Crystal & Case & Functional & Remark & Result \\
\hline
aqueous cleavage of the Ge-N bond of Ge(OH)3-NHGeH3 (a cluster model of germanium oxynitride) by HF2⁻ & 3 additional explicit H₂O, etchant at 1 mol L⁻¹, alternative pathway (associative) rather than the lowest found & LC-ωPBE-D3(BJ)/SMD//B3LYP-D4 & this method missed its lab check & Gibbs free energy barrier at 25 °C (largest rise from the reactants or any preceding minimum) 35.5 kJ mol⁻¹ \\
the aqueous oxidation of the In-Sb bond of In(OH)2(H2O)-SbH2 (a cluster model of InSb) by H2O2 & 3 further explicit waters, etchant at 1 mol/L, multistep oxidation & ωB97M-V/SMD//B3LYP-D4 & this method missed its lab check; probably too high, as this functional overestimates saddles with a long O-O bond; the metal has fewer neighbors than in many solids, so may react far more easily than its film; the metal may hold too few waters; ωB97M-V's barriers on metals are below measured ones & Gibbs free energy barrier at 25 °C (largest rise from the reactants or any preceding minimum) 117.8 kJ mol⁻¹; log10 of the Eyring rate constant per bond (s⁻¹) at 25 °C and 1 M etchant -7.8 \\
the aqueous cleavage of the Si-Ge bond of SiH2(GeH3)-GeH3 (a cluster model of SiGe) by two HF & 3 further explicit waters, etchant at 1 mol/L, its parts already together, direct path with no adduct & ωB97M-V/C-PCM//B3LYP-D4 & this method missed its lab check; ωB97M-V's barriers for Ge and SiGe are far above those from measured etch rates & Gibbs free energy barrier at 25 °C (largest rise from the reactants or any preceding minimum) 121.9 kJ mol⁻¹; log10 of the per-bond transition state theory rate in s⁻¹ at 25 °C with 1 M preformed etchant complex -8.6 \\
the aqueous cleavage of the Ga-O bond of Ga(OH)2(H2O)-OIn(OH)2(H2O) (a cluster model of an oxide of In, Ga, Zn or Sn, such as IGZO or ITO) by H2O2 (keeping its O-O bond) & 3 further explicit waters, etchant at 1 mol/L, a path on which the metal first binds the new group & PBE0-D3(BJ)/SMD//B3LYP-D4 & this method missed its lab check; the metal has fewer neighbors than in many solids, so may react far more easily than its film; the metal may hold too few waters; ωB97M-V's barriers on metals are below measured ones; forms with a further bridge, which can be much lower, were left out & Gibbs free energy barrier at 25 °C (largest rise from the reactants or any preceding minimum) 44.8 kJ mol⁻¹; log10 of the Eyring rate constant per bond (s⁻¹) at 25 °C and 1 M etchant 4.9 \\
aqueous cleavage of the Si-F bond of Si(OSiH3)3-F (a cluster model of fluorinated SiO2) by water (helped by F⁻) & associative attack at 1 molar etchant, with 3 more water molecules included explicitly & ωB97M-V/C-PCM//B3LYP-D4 & this method missed its lab check & Gibbs free energy barrier at 25 °C (largest rise from the reactants or any preceding minimum, including off-path minima) 54.4 kJ mol⁻¹; log10 of the Eyring rate constant per bond (s⁻¹) at 25 °C and 1 M etchant 3.3 \\
the aqueous oxidation of the Si-Si bond of Si(OH)3-SiH3 (a cluster model of silicon) by HOCl & 3 further explicit waters, etchant at 1 mol/L, an alternative to the lowest path found, multistep oxidation & PBE0-D3(BJ)/SMD//B3LYP-D4 & this method missed its lab check & Gibbs free energy barrier at 25 °C (largest rise from the reactants or any preceding minimum) 68.1 kJ mol⁻¹ \\
aqueous-phase scission of the Si-O linkage by H3PO4 in the Si(CH3)3-OSiH3 cluster representing a low-κ SiCOH dielectric & 3 additional explicit water molecules, 1 M etchant, direct pathway without adduct formation & ωB97M-V/C-PCM//B3LYP-D4 & this method missed its lab check & Gibbs free energy barrier at 25 °C (largest rise from the reactants or any preceding minimum) 112.3 kJ mol⁻¹; log10 of the Eyring rate constant per bond (s⁻¹) at 25 °C and 1 M etchant -6.9 \\
the aqueous oxidation of the Si-H bond of Si(GeH3)2F-H (a cluster model of SiGe) by peracetic acid & 3 further explicit waters, etchant at 1 mol/L, multistep oxidation & ωB97M-V/C-PCM//B3LYP-D4 & this method missed its lab check & Gibbs free energy barrier at 25 °C (largest rise from the reactants or any preceding minimum) 97.0 kJ mol⁻¹; log10 of the Eyring rate constant per bond (s⁻¹) at 25 °C and 1 M etchant -4.2 \\
rupture of the Si–N linkage of Si(NH2)3–N(SiH3)2 (a molecular model of silicon nitride) on reaction with the F⁻ ion in water & associative attack at 1 molar etchant, with 3 more water molecules included explicitly & r2SCAN-D4/SMD//B3LYP-D4 & this method missed its lab check; ωB97M-V's Si-N barriers are far below those from measured etch rates & Gibbs free energy barrier at 25 °C (largest rise from the reactants or any preceding minimum) 73.4 kJ mol⁻¹; log10 of the Eyring rate constant per bond (s⁻¹) at 25 °C and 1 M etchant -0.1 \\
aq. H2O2 oxidation of Si(OH)3-GeH3 (Si-Ge bond, SiGe cluster model) & explicit solvation by 3 extra waters, 1 molar etchant, oxidation in more than one elementary step & r2SCAN-D4/SMD//B3LYP-D4 & this method missed its lab check; ωB97M-V's barriers for Ge and SiGe are far above those from measured etch rates & Gibbs free energy barrier at 25 °C (largest rise from the reactants or any preceding minimum) 56.0 kJ mol⁻¹; log10 of the Eyring rate constant per bond (s⁻¹) at 25 °C and 1 M etchant 3.0 \\
Si-O bond breaking by acid hydrolysis (H3O⁺, aqueous) in the Si(OH)3-OSi(OH)3 cluster model of SiO2 & 1 further explicit water, etchant at 1 mol/L, associative path & PBE0-D3(BJ)/SMD//B3LYP-D4 & this method missed its lab check; with so few waters the separated reactants lie too high, so the etchant seems too reactive & Gibbs free energy barrier at 25 °C (largest rise from the reactants or any preceding minimum) 84.9 kJ mol⁻¹; log10 of the Eyring rate constant per bond (s⁻¹) at 25 °C and 1 M etchant -2.1 \\
aqueous-phase B–O bond scission by H2O, assisted by H3PO4, in the B(OH)2–OSi(OH)3 cluster model of borosilicate glass & 3 additional explicit H₂O, etchant at 1 mol L⁻¹, alternative pathway (associative) rather than the lowest found & ωB97M-V/C-PCM//B3LYP-D4 & this method missed its lab check & Gibbs free energy barrier at 25 °C (largest rise from the reactants or any preceding minimum) 64.8 kJ mol⁻¹ \\